Simulation summary

We ran r²SCAN on AlBN2 in R3m (pressure: 20 GPa) and found that its relative volume variation is -6.483 %.
We ran HSE on In2Al3P5 in I-4m2 (pressure: 3 GPa) and found that its relative volume variation is -3.357 %.
When In2Al3As3P2 in R3m (pressure: 3 GPa) is calculated with r²SCAN, the relative volume variation is -3.731 %.
When HfCoNiSi3 in R3m (pressure: 8 GPa) is calculated with r²SCAN, the relative volume variation is -4.213 %.
When ZrGeO4 in I41/a (at 10 GPa) is calculated with GGA-PBEsol, the relative volume variation is -4.023 %.
We ran r²SCAN on Ga2AlP2Sb in P3m1 (at 3 GPa) and found that its relative volume variation is -3.674 %.
When LaCo2B2 in I4/mmm (pressure: 6 GPa) is calculated with r²SCAN, the relative volume variation is -3.872 %.
When SiSn in P-6m2 (at 1 GPa) is calculated with HSE, the relative volume variation is -1.489 %.
We ran r²SCAN on In3Al2AsSb4 in R3m (pressure: 2 GPa) and found that its relative volume variation is -3.596 %.
When HfTi2C3 in P-3m1 (pressure: 15 GPa) is calculated with GGA-PBEsol, the relative volume variation is -6.461 %.
We ran HSE on Cd3HgTe4 in R3m (pressure: 2 GPa) and found that its relative volume variation is -4.414 %.
We ran r²SCAN on ScInN2 in R-3m (pressure: 9 GPa) and found that its relative volume variation is -4.067 %.
When Ga2AlAs3 in I-4m2 (pressure: 1.5 GPa) is calculated with r²SCAN, the relative volume variation is -1.915 %.
When Cs2PdF6 in P-3m1 (pressure: 5 GPa) is calculated with r²SCAN, the relative volume variation is -12.44 %.
We ran r²SCAN on HfNi2Si2 in I4/mmm (pressure: 15 GPa) and found that its relative volume variation is -6.625 %.
We ran r²SCAN on Zr3N2 in R-3m (at 3 GPa) and found that its relative volume variation is -1.489 %.
When ZrTiNi2Ge4 in P4mm (pressure: 10 GPa) is calculated with r²SCAN, the relative volume variation is -6.430 %.
We ran r2SCAN+D3(BJ) on NbSnS2Se2 in P-6m2 (pressure: 2 GPa) and found that its relative volume variation is -4.341 %.
We ran GGA-PBEsol on YScIn2N4 in R-3m (at 15 GPa) and found that its relative volume variation is -6.766 %.
We ran r2SCAN+D3(BJ) on CdI2-type SiS2 in P-3m1 (at 4.5 GPa) and found that its relative volume variation is -8.749 %.
When NaMgAsO4 in I-4 (at 5 GPa) is calculated with r²SCAN, the relative volume variation is -8.799 %.
We ran r²SCAN on Sr4Te3 in R-3m (pressure: 1.5 GPa) and found that its relative volume variation is -4.904 %.
When KNi2Se2 in I4/mmm (pressure: 8 GPa) is calculated with GGA-PBEsol, the relative volume variation is -11.78 %.
When β-SrCN2 in R-3m (at 6 GPa) is calculated with GGA-PBEsol, the relative volume variation is -8.012 %.